Computed values

* TiN(111), with a full layer of O in the places of the next N, and H on one O in three versus methylated amorphous SiO2 (a model of SiOCH), with 2.8 Si-CH3 and 1.4 OH per nm², initial uptake of bis(ethylcyclopentadienyl)ruthenium after the inhibitor butylphosphonic acid (100 Pa; a full layer wherever it stays), precursor partial pressure 10 Pa: transition-state theory on optB88-vdW//r2SCAN+rVV10 (no better than guessing on published processes) (remark: r2SCAN+rVV10 missed its lab check on sticking probabilities; first steps on ideal surfaces, not a film's selectivity; one patch of a glass that a learned potential made; the slab may have a lower form; this approach missed its lab check on selectivity; uptake on oxidised TiN is rough) log₁₀ of the uptake-rate ratio of oxidized TiN to SiOCH at 250 °C 1.4, log₁₀ of the uptake-rate ratio of oxidized TiN to SiOCH at 350 °C 1.2